Calculated properties

| compound | symmetry | theory | electric field gradient (EFG) V_zz at hafnium nuclei [×10²¹ V/m²] | EFG asymmetry parameter η at the Hf site | unsigned quadrupole coupling constant (QCC) of Hf [MHz] | max. NQR freq. (Hf) [MHz] |
|---|---|---|---|---|---|---|
| Pu3HfO7 | Cmcm, no. 63 | r2SCAN+U | 29.6 | 0.11 | 2414 | 517 |